Simulation summary

| Crystal | Functional | Remark | Result |
|---|---|---|---|
| diamond-type C(110)–Pb(001) interface | r2SCAN+rVV10 with HSE06 band edges | - | electron barrier 3.97 eV |
| MnPt(001) contact to BaTe3(001) | r2SCAN+rVV10 with HSE06 band edges | this method failed a lab check: a barrier's change between two metals on one substrate | electron barrier 0.37 eV; hole barrier 1.01 eV |
| I41/amd YSi2(103) on C2/m AlNbO4(001) | r2SCAN+rVV10 with HSE06 band edges | this method failed a lab check: a barrier's change between two metals on one substrate | electron barrier 0.46 eV; hole barrier 4.66 eV |
| Be(10-11) contact to TaBO4(100) | r2SCAN+rVV10 with HSE06 band edges | this method failed a lab check: a barrier's change between two metals on one substrate | electron barrier 1.00 eV; hole barrier 4.29 eV |
| NbP(103) contact to monoclinic Al2O3(100) | r2SCAN+rVV10 with HSE06 band edges | this method failed a lab check: a barrier's change between two metals on one substrate | electron barrier 3.37 eV; hole barrier 3.27 eV |
| ScPt3/Si(111) interface | r2SCAN with HSE06 band edges | this method failed its lab check | electron barrier 0.77 eV; hole barrier 0.34 eV |
| CrB/AlGaN2(10-10) interface | r2SCAN with HSE06 band edges | this method failed its lab check | electron barrier 1.79 eV; hole barrier 2.39 eV |
| ZrZn on CdSe(000-1) | r2SCAN with HSE06 band edges | this method failed its lab check | electron barrier 0.28 eV; hole barrier 1.14 eV |
| Mn3Ga(001) contact to ZnTe(100) | r2SCAN+rVV10 with HSE06 band edges | this method failed a lab check: a barrier's change between two metals on one substrate | electron barrier 1.59 eV; hole barrier 0.44 eV |
| Nb2Se/O-terminated diamond(111) interface | r2SCAN with HSE06 band edges | this method failed its lab check | electron barrier 3.03 eV; hole barrier 2.26 eV |
| InP3 on c-BN(001) | r2SCAN with HSE06 band edges | this method failed its lab check | electron barrier 3.21 eV; hole barrier 2.57 eV |
| ZrMo2/c-BN(001) interface | r2SCAN with HSE06 band edges | this method failed its lab check | electron barrier 3.60 eV; hole barrier 2.19 eV |